First-principles data

The V_O–Nb_Zr pair in m-O2Zr (charge state -2, total spin 1/2, O site with CN = 4 (avg. O–Zr 2.21 Å), point group ≈ C1) was studied in HSE, where its summed spin population Σρ(Nb) equals 0.89 electrons, its summed spin population Σρ(O) equals 0.18 electrons and its summed spin population Σρ(Zr) equals -0.07 electrons.